DFT results

When the step in which adsorbed CH2CHCH2 and adsorbed O react to give adsorbed CH2CHCH and adsorbed OH on Ru(0001) is calculated with rev-vdW-DF2, the dTS(C-H), breaking bond is 1.48 Å, the dTS(H-O), forming bond is 1.28 Å, the rigid-slab imaginary frequency at the first-order saddle point, given as a positive number is 1574 1/cm, the net atomic Bader charges summed over the adsorbate in the transition state is -1.15 e and the ZPE correction to Ea,fwd is -0.14 eV.
When cyclo[CCCH2CHCCHCHCH2]* → cyclo[CCCH2CHCCCHCH2]* + H* on Rh(211) is calculated with rev-vdW-DF2, the dTS(C-H), breaking bond is 1.58 Å, the rigid-slab imaginary frequency at the first-order saddle point, given as a positive number is 829 1/cm, the net atomic Bader charges summed over the adsorbate in the transition state is -0.67 e and the ZPE correction to Ea,fwd is -0.10 eV.